DFT results

PtVS2 in R-3m by r2SCAN => plasma frequency 3.82 eV, rms Fermi velocity 5.23 ×10⁵ m/s, resistivity times mean free path 19.7 ×10⁻¹⁶ Ω m², lowest plasma frequency 2.28 eV, highest plasma frequency 4.39 eV, resistivity times mean free path along best axis 15.9 ×10⁻¹⁶ Ω m²
RhInGa3 intermetallic in P1 by r2SCAN => plasma frequency 3.93 eV, rms Fermi velocity 6.26 ×10⁵ m/s, resistivity times mean free path 20.9 ×10⁻¹⁶ Ω m², lowest plasma frequency 2.72 eV, highest plasma frequency 4.93 eV, resistivity times mean free path along best axis 14.5 ×10⁻¹⁶ Ω m²
Ca2MgIr2In3 intermetallic in Cm by r2SCAN => plasma frequency 3.88 eV, rms Fermi velocity 5.31 ×10⁵ m/s, resistivity times mean free path 18.9 ×10⁻¹⁶ Ω m², lowest plasma frequency 1.79 eV, highest plasma frequency 4.59 eV, resistivity times mean free path along best axis 12.3 ×10⁻¹⁶ Ω m²
ZrTiIn2 intermetallic in P4/mmm by r2SCAN => plasma frequency 3.91 eV, rms Fermi velocity 4.88 ×10⁵ m/s, resistivity times mean free path 18.2 ×10⁻¹⁶ Ω m², lowest plasma frequency 2.56 eV, highest plasma frequency 4.44 eV, resistivity times mean free path along best axis 14.6 ×10⁻¹⁶ Ω m²
GaHf3N2 in P63/mmc by r2SCAN => plasma frequency 3.12 eV, rms Fermi velocity 3.76 ×10⁵ m/s, resistivity times mean free path 20.2 ×10⁻¹⁶ Ω m², lowest plasma frequency 2.78 eV, highest plasma frequency 3.28 eV, resistivity times mean free path along best axis 17.9 ×10⁻¹⁶ Ω m²
CuIn2SbO6 in R3 by r2SCAN => plasma frequency 0.61 eV, rms Fermi velocity 1.27 ×10⁵ m/s, resistivity times mean free path 280 ×10⁻¹⁶ Ω m², lowest plasma frequency 0.53 eV, highest plasma frequency 0.65 eV, resistivity times mean free path along best axis 224 ×10⁻¹⁶ Ω m²
Ti3Rh4Zn in P4/mmm by r2SCAN => plasma frequency 3.95 eV, rms Fermi velocity 3.18 ×10⁵ m/s, resistivity times mean free path 10.5 ×10⁻¹⁶ Ω m², lowest plasma frequency 2.43 eV, highest plasma frequency 4.53 eV, resistivity times mean free path along best axis 8.13 ×10⁻¹⁶ Ω m²
VMn2Ir in Fm-3m by r2SCAN => plasma frequency 3.00 eV, rms Fermi velocity 2.87 ×10⁵ m/s, resistivity times mean free path 17.7 ×10⁻¹⁶ Ω m², spin polarisation of current 10 %
Mg14InAl intermetallic in P4/mmm by r2SCAN => plasma frequency 7.22 eV, rms Fermi velocity 10.7 ×10⁵ m/s, resistivity times mean free path 10.5 ×10⁻¹⁶ Ω m², lowest plasma frequency 7.17 eV, highest plasma frequency 7.31 eV, resistivity times mean free path along best axis 10.4 ×10⁻¹⁶ Ω m²
MgAu6Zn2 in P-3m1 by r2SCAN => plasma frequency 7.94 eV, rms Fermi velocity 12.5 ×10⁵ m/s, resistivity times mean free path 9.93 ×10⁻¹⁶ Ω m², lowest plasma frequency 7.38 eV, highest plasma frequency 8.20 eV, resistivity times mean free path along best axis 9.36 ×10⁻¹⁶ Ω m²
scandium iron antimonide Sc12Fe6Sb in Im-3 by r2SCAN => plasma frequency 1.71 eV, rms Fermi velocity 1.55 ×10⁵ m/s, resistivity times mean free path 29.8 ×10⁻¹⁶ Ω m², spin polarisation of current 35 %
cesium cerium selenide CsCe2Se5 in Cmcm by r2SCAN+rVV10 => plasma frequency 0.44 eV, rms Fermi velocity 0.41 ×10⁵ m/s, resistivity times mean free path 166 ×10⁻¹⁶ Ω m², lowest plasma frequency 0.02 eV, highest plasma frequency 0.76 eV, resistivity times mean free path along best axis 56.1 ×10⁻¹⁶ Ω m²
YZrRu2 in P4/mmm by r2SCAN => plasma frequency 6.03 eV, rms Fermi velocity 8.22 ×10⁵ m/s, resistivity times mean free path 11.3 ×10⁻¹⁶ Ω m², lowest plasma frequency 5.90 eV, highest plasma frequency 6.28 eV, resistivity times mean free path along best axis 10.4 ×10⁻¹⁶ Ω m²
Ce2RhIn8 intermetallic in P4/mmm by r2SCAN => plasma frequency 3.39 eV, rms Fermi velocity 4.61 ×10⁵ m/s, resistivity times mean free path 22.0 ×10⁻¹⁶ Ω m², lowest plasma frequency 2.36 eV, highest plasma frequency 3.80 eV, resistivity times mean free path along best axis 18.2 ×10⁻¹⁶ Ω m²
La2Mg4IrPd in Amm2 by r2SCAN => plasma frequency 3.05 eV, rms Fermi velocity 3.73 ×10⁵ m/s, resistivity times mean free path 21.3 ×10⁻¹⁶ Ω m², lowest plasma frequency 2.21 eV, highest plasma frequency 3.71 eV, resistivity times mean free path along best axis 15.4 ×10⁻¹⁶ Ω m²
YMgCuAu intermetallic in F-43m by r2SCAN => plasma frequency 5.95 eV, rms Fermi velocity 6.90 ×10⁵ m/s, resistivity times mean free path 10.0 ×10⁻¹⁶ Ω m²